Calculated properties

Compound  Symmetry  System  Theory  Remark  Result
bare Mo(110)  -  band of the C-C stretch of CH bonded to two C, Mo and Pt (mixed with the bend of CH bonded to two C and three Mo; the higher in wavenumber of 2 such; one mode per cell) at the reacting site after the step Pt(MeCp)Me3 → Pt(MeCp)Me2* + Me*, 1.1 nm² cell  r2SCAN+rVV10  other bonds also changed, which the equation doesn't show; the product may have lower forms  mean bond length ⟨r⟩ of the stretching bonds 1.535 Å; bond-projected interatomic force constant in Cartesian coordinates 11.7 eV/Å²; relative weight of the specified vibration in the band 35 %
non-crystalline In-Ga oxide of metal composition In:Ga = 1:5  -  O vacancy holding one H (charge -1; with two electrons trapped on metals)  r2SCAN meta-GGA  not checked against measurements; a learned potential made the glass; without the cell's charged background, about 0.2 eV higher per unit of positive charge; with the core hole its sign may differ; some sites may ionize in a larger cell; some sites aren't minima in HSE06; some sites include a lasting rearrangement of the glass; most sites are probably less stable than at charge +1  O 1s core-level shift ΔEB in the initial-state approximation, averaged over all O within 4 Å of the defect and referenced to those atoms without the defect (mean value for 29 sites) -0.09 eV; lowest of 29 per-site averages of the initial-state O 1s XPS binding energy shift for oxygen within 4 Å of the defect, with respect to the same atoms in its absence -0.21 eV; defect-induced change in the average initial-state 1s binding energy of the same oxygen atoms within 4 Å of the defect (maximum across 29 sites) 0.08 eV
Cr at the Mo(110)/TaN(0001) coincidence interface with Ta-terminated WC-type TaN  -  area per solute 1.05 nm², supercell with 15:14 surface cells, rotation angle 0.4°, in-plane strains in TaN of 1.4% and -0.7%  r2SCAN meta-GGA  not checked against measurements; an idealized interface, with no sites tried inside the TaN; the host has moments that may be an artifact  ΔE_seg (free surface) for a solute moving from a bulk Mo substitutional site onto the Mo fracture surface, negative if bound -0.37 eV
hexagonal La₂O₃  -  Ge–H complex (Ge_La–Hᵢ), charge +2, C1 symmetry, local vibrational mode: the highest of 3 found about its light atoms, mainly a stretch of O-H  RPBE at r2SCAN's lattice  rough, as the stretch pulls hard on its neighbours  harmonic wavenumber 3376 cm⁻¹
initially bare W(110), after adding 7.1 Cl per nm²  -  one impact of a neutral 25 eV Ar atom, incident along the normal, aimed at a point 0.1 Å from the highest atom, which is Cl, on a line that passes 0.08 Å from Cl 1.9 Å above the top and 1.30 Å from W 0.1 Å below the top, slab at 0 K  r2SCAN molecular dynamics  not checked against measurements; one trajectory, not a mean  number of slab bonds broken and not re-formed between the remaining atoms after relaxation 7; count of newly formed bonds among the remaining slab atoms after relaxation 3
intermetallic OsAl  Pm3̄m  isolated [100] nanowire with a diameter of 0.59 nm, made, 6-atom Al₃Os₃ repeat unit  PBEsol on rescaled r2SCAN geometries  its moments gain little, and may vanish with more k-points  max. site magnetic moment 0.49 μ_B; minimum atomic magnetic moment m_min (negative when opposite to the largest moment) 0.00 μ_B; summed site magnetic moments Σm_i per 6-atom cell 1.01 μ_B
InP (indium phosphide)  F4̄3m  knocked-on phosphorus atom, primary knock-on atom with 4 bonds to In, initial kinetic energy 15.7 eV, directed along [-0.08 -1 -0.75], 33° from head-on with a bonded neighbor, aimed 0.7 Å wide of the P atom 4.1 Å ahead, one 144-atom simulation at 0 K  PBEsol on r2SCAN geometries  not checked against measurements  highest potential energy of any trajectory frame, referenced to the ideal crystal 11.34 eV
(101)-oriented α-cristobalite SiO₂ with a single-silanol surface concentration of 4.9 × 10¹⁴ cm⁻²  -  Sb atom (in C2H6OSSb; bonded to O and S, and to O of the surface) of the adsorbed product of the step O-Sb(OEt)2* + H2S → O-Sb(OEt)(SH)* + EtOH (earlier: Sb(OEt)3 binds at O-H and loses OEt as EtOH), areal coverage of 0.61 per square nanometer  r2SCAN+rVV10  the product may have lower forms  bond distance R(Sb–O) 1.98 Å; bond distance R(Sb–S) 2.43 Å; Sb–O(surf) bond length 1.95 Å; height along the surface normal, measured from the adsorbate-free slab's topmost heavy atom 1.4 Å
NH₂/NH₃-terminated AlN(0001) (3:1, one ligand on every top Al) after HCl adsorption at 6.0 nm⁻²  -  1.00 nm² supercell  HSE06//r2SCAN+rVV10  the polar slab has an unscreened field  valence band maximum of the slab's upper half relative to vacuum -6.68 eV
[Hf(C₆H₄O₂)(OH)(H₂O)₄]⁺ cation in water  -  pentagonal bipyramidal, singlet, ligand bound by 2 phenolic O; ligand, in any protonation state: catecholate  B3LYP-D4/C-PCM with no outer waters  -  O-H bond distance (most positive H) 0.971 Å; ZPE 515.5 kJ mol⁻¹; CN(Hf) 7
gas-phase reaction Mo(N(CH3)2)4 + Si(NH2)4 → Mo(NHSi(NH2)3)(N(CH3)2)3 + HN(CH3)2  -  second reactant: a molecular model of an amino group; surface modeled: silicon nitride  r2SCAN-D4//ωB97X-D3(BJ)  not checked against measurements; the new group bends back onto the metal, which a surface may not allow; a ground state's spin is unsure  ΔH of reaction at 298 K 4.9 kJ mol⁻¹
monoclinic HfO2  P21/c  Sc on Hf's site next to interstitial Cu, net spin 0 μB at charge +2 and 1 μB at charge +1  r2SCAN meta-GGA  from an extrapolated curve; such barriers missed their lab check, and real ones can be far lower  classical barrier for electron capture at charge state +2 (configuration-coordinate diagram) 2.20 eV